With r2SCAN meta-GGA, we obtain for monoclinic La₂Al₂Ge₃ (C2/m) a colour CIELAB (L*) of 74, a colour CIELAB (a*) of 1, a colour CIELAB (b*) of -2 and a colour CIELAB (C*) of 2.